Q: What does VASP (PBEsol) give for Al-doped 4H-SiC (10^20.25 cm⁻³) grown at 1750 °C with an anion share of 0.8?
A: The log₁₀ of the valence-band hole concentration in cm⁻³ is 19.90, the log10 of the compensating charge density in cm⁻³ is 16.5 and the supersaturation Δμ is -0.0114 eV.

Q: What does VASP (PBEsol) give for tantalum-doped WS2 with a dopant concentration of 10^20.65 cm⁻³, grown at 1100 °C and anion share 0.8?
A: The log₁₀ of the valence-band hole concentration in cm⁻³ is 20.65, the log10 of the solubility limit in cm⁻³ is 20.97 and the supersaturation Δμ is -0.267 eV.

Q: What does VASP (PBEsol with hybrid band edges) give for potassium-doped SnS with a dopant concentration of 10^20.22 cm⁻³, grown at 700 °C and anion share 1?
A: The log₁₀ of the valence-band hole concentration in cm⁻³ is 20.24 and the log10 of the compensating charge density in cm⁻³ is 16.41.

Q: What does our DFT code (r2SCAN) give for phosphorus-doped ZnTe with a dopant concentration of 10^19.1 cm⁻³, grown at 1000 °C and anion share 0.2?
A: The log₁₀ of the valence-band hole concentration in cm⁻³ is 19.10, the log10 of the compensating charge density in cm⁻³ is 13.87 and the supersaturation Δμ is -0.744 eV.